Simulation summary

Crystal & Symmetry & System & Functional & Remark & Result \\
\hline
GaAs (F-43m) at a substitutional Ge doping level of 3.4×10²⁰ cm⁻³ (As-site dopant fraction x = 1.56%) & - & periodically repeated neutral dopants, lattice constants fixed at the undoped r2SCAN values, no SOC & r2SCAN meta-GGA & not checked against measurements & L-valley offset from the conduction band edge in the undoped material 0.410 eV; doping shift ΔE$_L$ − ΔE$_c$ of the CB valley at L relative to the band edge -0.010 eV \\
amorphous In-Ga-Zn oxide (In:Ga:Zn = 1:2:1) & - & In atom (bonded to 6 O; to 5 O without the defect; 2.58 Å from the defect) at interstitial H (charge +1; as a hydroxyl; nearest metals Zn at 2.4 Å, In at 2.6 Å, In at 2.6 Å, Ga at 2.9 Å and Ga at 3.0 Å) & r2SCAN meta-GGA & not checked against measurements; a learned potential made the glass; without the cell's charged background, about 0.2 eV higher per unit of positive charge; with the core hole its sign may differ & initial-state chemical shift of the In 1s binding energy from its mean in the defect-free film -0.02 eV; initial-state In 1s core-level binding energy shift relative to the same atom in the defect-free structure -0.32 eV \\
a-SiO$_2$ slab with 4.1 surface OH per nm² & - & reaction O-H* + Hf(NEtMe)4 → O-Hf(NEtMe)3* + HNEtMe (Hf(NEtMe)4 = tetrakis(ethylmethylamido)hafnium) at a full inhibitor layer of acetic acid (bound by AcOH + OH* → C2H3O2* + H2O; 3.4 per nm²), less one molecule per cell,, A = 1.45 nm², P = 10 Pa & transition-state theory on optB88-vdW//r2SCAN+rVV10 & not checked against measurements; from a constrained structure, not a true saddle; one patch of a glass that a learned potential made; the separated products may be too high; the slab has a lower form; with estimated vibrations & log10 of the net rate per site in s⁻¹ at 150 °C, ignoring competing reactions 4.1; log10 of the net rate per site in s⁻¹ at 250 °C, ignoring competing reactions 3.0; log10 of the net rate per site in s⁻¹ at 350 °C, ignoring competing reactions 1.3 \\
Rh2Sb & Pnma & r2SCAN structure, axes b < a < c & r2SCAN + Boltzmann transport with a constant relaxation time & this method missed its lab check on Hall coefficients for a constant mean free path & ordinary R$_H$ (B ∥ a, B → 0, 295 K) 0.756 ×10⁻¹⁰ m³/C; ordinary Hall coefficient R$_0$ at 295 K in a weak field parallel to b (negative for electron-like carriers) 7.31 ×10⁻¹⁰ m³/C; low-field ordinary R$_H$ (295 K, H ∥ c) 3.57 ×10⁻¹⁰ m³/C; direction-averaged initial slope dρ_H/dB of the ordinary Hall resistivity at 295 K (negative if electron-like) 3.88 ×10⁻¹⁰ m³/C \\
4H-SiC(000$\bar{1}$) with a monolayer of H (one on each outermost C atom) & - & etch step (*Si)3CH + HCl(g) → (*Si)2CH2 + *SiCl (HCl breaking the C-Si back bond), 0.98 nm² surface cell & r2SCAN+rVV10 & on the hexagonally stacked one of this polytype's two terraces & ZPE(adsorbed reactant state) − ZPE(separated reactants) 0.01 eV \\
amorphous TiO2 with 4.1 OH per nm² & - & tetrakis(dimethylamido)titanium adsorbed on a full inhibitor layer of acetic acid (bound by AcOH + OH* → C2H3O2* + H2O; 4.1 per nm²), less one molecule per cell,, 1.46 nm² cell, gas at 10 Pa & transition-state theory on rev-vdW-DF2//r2SCAN+rVV10 & not checked against measurements; one patch of a glass that a learned potential made; with estimated vibrations & log10 of the equilibrium fractional coverage of the molecular (non-dissociated) precursor state at 250 °C, ignoring its reactions -8.7 \\
an isolated pair of neutral Ca and Ga atoms & - & lowest electronic state found & scalar-relativistic r2SCAN & - & highest occupied molecular orbital (HOMO) energy at r = 0.2 Å -4.69 eV; highest occupied molecular orbital (HOMO) energy at r = 0.25 Å -4.27 eV; highest occupied molecular orbital (HOMO) energy at r = 0.3 Å -4.75 eV; highest occupied molecular orbital (HOMO) energy at r = 0.35 Å -4.74 eV; highest occupied molecular orbital (HOMO) energy at r = 0.4 Å -4.86 eV; highest occupied molecular orbital (HOMO) energy at r = 0.45 Å -4.20 eV \\
hcp Ru(10$\bar{1}$1) with 7.6 nm⁻² of O, randomly deposited and then annealed & - & mean of 2 samples, cut with its top layer 0.34 Å above the next, 105 Å² surface cell & r2SCAN meta-GGA & not checked against measurements & fraction of reflected electrons with conserved in-plane wavevector 0.29; interband reflection fraction for electrons 0.65 \\
an isolated pair of neutral Ge and W atoms & - & lowest electronic state found, relative to the separate atoms & scalar-relativistic MP2 & not checked against measurements; lacks spin-orbit coupling, which matters here; less sure, as one determinant describes the pair poorly & pair interaction energy at an interatomic distance of 1.3 Å 44.57 eV \\
B segregant at the N-terminated Ir(111)/TiN(111) coincidence interface & - & areal solute density 1/1.02 nm⁻², commensurate 16:13 surface cells, θ = 13.9°, ε(TiN) = 0.8%, 0.8% & DFT (PBEsol) & not checked against measurements; an idealized interface, with no sites tried inside the TiN & segregation energy from interstitial solution in bulk iridium to the energetically most favourable site (negative if bound) -1.53 eV \\
polar Pca2₁ phase of HfO$_2$ with 9.38 cat.% Ti & - & fully relaxed (zero stress), one Hf$_{29}$Ti$_3$O$_{64}$ SQS realization, single ferroelectric domain, Voigt axes 1 ∥ long lattice vector and 3 ∥ P counted from fluorite & DFT-LDA & not checked against measurements & piezoelectric modulus d$_{33}$ -2.7 pm/V; piezoelectric modulus d$_{31}$ -3.9 pm/V; piezoelectric modulus d$_{32}$ -2.0 pm/V; piezoelectric modulus d$_{15}$ -4.1 pm/V; piezoelectric modulus d$_{24}$ 8.2 pm/V; d$_{33,f}$ with in-plane substrate clamping, along c -4.49 pm/V \\
unpassivated AlN(10$\bar{1}$0) surface & - & etch step *AlCl2 + HCl(g) → *AlCl2-Cl + H (on 1 N) (HCl splitting its H-Cl bond; once the site has reacted with 2 HCl), 0.93 nm² surface cell & r2SCAN+rVV10 & the reference surface relaxed to a lower form; the saddle covers only a later part of the step; the site starts with other ligands than the equation's & Al-Cl distance at the transition state (a bond that the reaction forms) 2.49 Å; chlorine–hydrogen separation in the transition state for the bond that breaks 2.98 Å \\